At the r2SCAN level, PmSc(BO3)2 (R-3) shows a volume of 11.4 Å³ per atom.
According to r2SCAN+rVV10, (NH4)2PdCl6 (P21/c) has a dNN(N–H) of 1.03 angstrom, a dNN(H–Cl) of 2.31 angstrom and a dNN(Pd–Cl) of 2.33 angstrom.
According to r2SCAN, Y3Sc3IrGe2 (Amm2) (remark: metallic, and in good metals electrons carry most of the heat) has a bulk-to-shear modulus ratio of 1.68, a longitudinal sound velocity of 5.04 km/s, a transverse sound velocity of 2.91 km/s, a vm of 3.23 km/s, a θD of 338 K and a minimum lattice thermal conductivity κ_min of 0.75 W/(m K).
At the r2SCAN level, Fe2Ni5 (C2/c) shows an E_form of -0.05 eV atom⁻¹.
At the r2SCAN level, Ba5Ag2Zn (I4/mcm) shows a net magnetization of 0.02 μB per atom.
According to r2SCAN+rVV10, SrAg2GeSe4 (Pmn21) has a selenium 4p band centre (filled states only, valence band top at zero) of -2.86 eV.
According to r2SCAN, Sr3Sm2PuN6 (C2/m) has an effective valence band density of states (300 K) of 3.9e+19 cm^-3, a ΔE to next VB (same spin) of 0.62 eV and an E_VBM − E_VBM(opposite spin) of 0.82 eV.
According to r2SCAN, Sr2CaGa4 (Immm) has a Sr-4d N(EF) per eV per Sr atom of 0.44, a Ca-3d N(EF) per eV per Ca atom of 0.40, a Ga-4s N(EF) per eV per Ga atom of 0.006 and a Ga-4p N(EF) per eV per Ga atom of 0.60.
According to r2SCAN, PdAu3Sn6 (P3m1) has a calculated E_gap of 0.00 eV.
At the r2SCAN+rVV10 shifted to the HSE06 gap level, HgFe2S2 (I4/mmm) shows a long-wavelength refractive index of 2.90, an ion-clamped dielectric constant of 8.40, a refractive index at a wavelength of 589 nm of 3.49, a static electronic birefringence of 0.753, a birefringence at a wavelength of 589 nm of 1.208 and a direct absorption edge (α = 1 μm⁻¹) of 1.55 eV.
At the r2SCAN+U level, BaYFeO4 (Pnma) shows a convex hull distance ΔE_hull of 0.0 meV atom⁻¹ and a crystal density of 5.97 g/cm3.
According to r2SCAN, YSc3P4 (Cmmm) has a real dielectric function ε1(633 nm) of 8.1 and an imaginary relative permittivity (2nk) at 633 nm of 13.
At the r2SCAN level, LaPd2P2 (P4/nmm) shows a calculated E_gap of 0.00 eV.
According to r2SCAN, ScPdPtAu (I-4m2) has a λ_dip (reflectance) of 460 nm and a R_min at the reflectivity dip of 46 %.
At the r2SCAN level, LaPd (Cmcm) shows a real dielectric function ε1(633 nm) of -0.49 and an imaginary relative permittivity (2nk) at 633 nm of 16.
According to r2SCAN, Ba3Rh4Cu2 (C2/m) has a principal EFG component Vzz at the Cu site of 4.55 ×10²¹ V/m², a (Vxx − Vyy)/Vzz at the Cu site of 0.68, a magnitude of e²qQ/h at the Cu site of 24.2 MHz and a frequency of the uppermost Cu NQR line of 13.0 MHz.